Crystal & Symmetry & Method & Bulk elastic modulus [GPa] \\
\hline
Ag₆TiF₁₂ & R3̄, #148 & r2SCAN & 61 \\
CuCo₂S₄ & Fd3̄m, #227 & r2SCAN & 124 \\
HoPd2Si & Pnma & r2SCAN & 140 \\
C18H20N6O10 & C2 & r2SCAN+rVV10 & 19 \\